Computed values

We ran r2SCAN on a free-standing 0.68 nm thick (11-20) film of Ru in P63/mmc (5 atomic layers, with 5 H atoms/nm² adsorbed in an ordered layer on the top face, 300 K, current along [0001]) (remark: not checked against measurements; magnetic here, unlike the bulk, perhaps spuriously; functionals differ widely on its moments) and found that its ballistic-limit G/W (chemical potential shift Δμ = -0.2 eV) is 8.54 G₀/nm, its ballistic-limit G/W (chemical potential shift Δμ = -0.1 eV) is 8.14 G₀/nm, its ballistic-limit G/W (chemical potential shift Δμ = +0.1 eV) is 7.30 G₀/nm and its ballistic-limit G/W (chemical potential shift Δμ = +0.2 eV) is 7.38 G₀/nm. When a free-standing 4.09 nm thick (110) film of WSi2 in I4/mmm (18 atomic layers, 300 K, current along [1-1-1]) is calculated with PBEsol on rescaled r²SCAN geometries (remark: not checked against measurements), the ballistic-limit G/W (chemical potential shift Δμ = -0.2 eV) is 13.8 G₀/nm, the ballistic-limit G/W (chemical potential shift Δμ = -0.1 eV) is 12.3 G₀/nm, the ballistic-limit G/W (chemical potential shift Δμ = +0.1 eV) is 13.0 G₀/nm and the ballistic-limit G/W (chemical potential shift Δμ = +0.2 eV) is 12.2 G₀/nm. We ran r²SCAN on rescaled PBEsol geometries on a substrate-free layer, 0.68 nm thick, parallel to the (111) plane of cubic platinum (Pt) in Fm-3m (3 atomic layers thick, top surface covered by an ordered oxygen overlayer at 7.5 atoms nm⁻², T = 300 K, current ∥ [10-1]) (remark: not checked against measurements) and found that its ballistic-limit G/W (chemical potential shift Δμ = -0.2 eV) is 9.59 G₀/nm, its ballistic-limit G/W (chemical potential shift Δμ = -0.1 eV) is 8.20 G₀/nm, its ballistic-limit G/W (chemical potential shift Δμ = +0.1 eV) is 9.30 G₀/nm and its ballistic-limit G/W (chemical potential shift Δμ = +0.2 eV) is 9.13 G₀/nm. When a substrate-free layer, 2.93 nm thick, parallel to the (100) plane of cubic hafnium mononitride (HfN) in Fm-3m (13-layer slab at 300 K, current in the [001] direction) is calculated with r2SCAN (remark: not checked against measurements), the ballistic conductance per unit width is 35.4 G₀/nm, the specific ballistic conductance Gb/A is 0.936 ×10¹⁵ S/m², the ballistic conductance per unit area normalised by its bulk value is 0.874 and the (σ/τ)/(σ/τ)_bulk at equal constant τ is 0.786. We ran RPBE on rescaled r²SCAN geometries on a substrate-free layer, 0.41 nm thick, parallel to the (10-11) plane of hexagonal vanadium disilicide (VSi2) in P6_222 (9 atomic planes thick, silicon outermost on each side, initially 0.60 Å from the silicon plane beneath, conduction along [11-2-3] at 300 K) (remark: not checked against measurements) and found that its ballistic-limit G/W (chemical potential shift Δμ = -0.2 eV) is 2.10 G₀/nm, its ballistic-limit G/W (chemical potential shift Δμ = -0.1 eV) is 1.44 G₀/nm, its ballistic-limit G/W (chemical potential shift Δμ = +0.1 eV) is 0.912 G₀/nm and its ballistic-limit G/W (chemical potential shift Δμ = +0.2 eV) is 1.44 G₀/nm. We ran RPBE on rescaled r²SCAN geometries on a substrate-free layer, 0.46 nm thick, parallel to the (10-10) plane of hexagonal Al3Ir in P6_3/mmc (4-atomic-layer slab, Al termination on both surfaces, 300 K, current ∥ [0001]) (remark: not checked against measurements; partly reconstructed from the ideal cut) and found that its ballistic-limit G/W (chemical potential shift Δμ = -0.2 eV) is 2.62 G₀/nm, its ballistic-limit G/W (chemical potential shift Δμ = -0.1 eV) is 3.12 G₀/nm, its ballistic-limit G/W (chemical potential shift Δμ = +0.1 eV) is 4.37 G₀/nm and its ballistic-limit G/W (chemical potential shift Δμ = +0.2 eV) is 4.19 G₀/nm. We ran r2SCAN on a substrate-free layer, 2.34 nm thick, parallel to the (001) plane of tetragonal tantalum arsenide (TaAs) in I4_1md (asymmetric slab of 16 atomic layers, Ta-terminated top surface, T = 300 K, transport along the lower-conductivity in-plane <100> direction) (remark: not checked against measurements; a lower magnetic state may have been missed; the relaxation wasn't fully converged; magnetic here, unlike the bulk, perhaps spuriously) and found that its ballistic conductance per unit width is 6.06 G₀/nm, its specific ballistic conductance Gb/A is 0.200 ×10¹⁵ S/m², its ballistic conductance per unit area normalised by its bulk value is 4.91, its (σ/τ)/(σ/τ)_bulk at equal constant τ is 3.49 and its ratio of majority-spin to total ballistic conductance is 46 %. We ran RPBE on rescaled r²SCAN geometries on a substrate-free layer, 3.11 nm thick, parallel to the (110) plane of tetragonal copper dialuminide (CuAl2) in I4/mcm (29 atomic planes, both surfaces truncated at the Al plane 1.35 Å above the next Al plane, ordered array of 4.9 O adatoms per nm² on the upper surface, current in the [001] direction at 300 K) (remark: not checked against measurements) and found that its ballistic-limit G/W (chemical potential shift Δμ = -0.2 eV) is 27.6 G₀/nm, its ballistic-limit G/W (chemical potential shift Δμ = -0.1 eV) is 28.8 G₀/nm, its ballistic-limit G/W (chemical potential shift Δμ = +0.1 eV) is 26.6 G₀/nm and its ballistic-limit G/W (chemical potential shift Δμ = +0.2 eV) is 26.0 G₀/nm.